With r2SCAN meta-GGA, we obtain for Pb$_{2}$Sn$_{2}$SeTe$_{2}$S (Pm, no. 6) (remark: doubtful: it includes the strain energy of another functional's geometry) a mixing energy relative to Pb$_{2}$Sn$_{2}$SeTe$_{3}$ and Pb$_{2}$Sn$_{2}$SeS$_{3}$ in the R3m structure of 22.13 meV/atom.
Calculations on Pb$_{4}$Sn$_{4}$Se$_{2}$Te$_{3}$S$_{3}$ (Pm, no. 6) with sX-LDA (remark: doubtful: it includes the strain energy of another functional's geometry) yield a mixing energy relative to Pb$_{2}$Sn$_{2}$SeTe$_{3}$ and Pb$_{2}$Sn$_{2}$SeS$_{3}$ in the R3m structure of 29.91 meV/atom.